compound; symmetry; case; functional; density of states within about 0.2 eV of the Fermi level [states/eV per atom]; energy relative to the unstrained cell [meV/atom]; mean in-plane stress, positive in tension [GPa]
PtPdNi2Si4; Pm; -1.2% biaxial strain in the (010) plane; GGA-PBE; 0.329; 2.278; -1.894